Simulation summary

Crystal & Symmetry & Method & Remark & Mixing energy relative to Ba6GaBiO2 and Sr6GaBiO2 in the P4/mmm structure [meV/atom] \\
\hline
Ba3BiGaO2Sr3 & P-4m2, No. 115 & SevenNet-l3i5 (machine-learned potential) & doubtful: the cell and its end members may not have kept one structure & 21.31 \\